Calculated properties

Ta₃VN₄O₄ [Cm, no. 8] / r2SCAN meta-GGA / mean bond length between the V site and its 6 nearest neighbours: 2.032 angstrom
TiSiO4 [F-43m] / DFT (PBE) (remark: doubtful) / orientationally averaged effective hole mass (harmonic average): 1.673 m_0
ScAlO3 [P63/mmc] / DFT (PBEsol) / ε(0): 17.0
Ba3Fe2Si4O14 [C2] / r2SCAN meta-GGA / highest spin moment of any atom: 4.090 Bohr magnetons
ZrTiS₂Se₂ [P3̄m1, no. 164] / DFT (PBEsol) (remark: doubtful) / electronic density of states near the Fermi level (within about 0.2 eV): 0.238 states/eV per atom
Hf₃Zr₂C₂N₃ [Cm, no. 8], biaxial ε∥ = -3%, (100) plane / PET-OMAD-S (machine-learned potential) / volume per atom: 11.4 Å³ per atom
ZnS [P6₃mc, no. 186], biaxial ε∥ = -1%, (0001) plane / DFT (PBEsol) / strain energy: 2.137 meV per atom / ⟨σ∥⟩ (tension positive): -1.618 GPa
BiAlS3 [R3c] / DFT (PBEsol) / ε(0): 30.6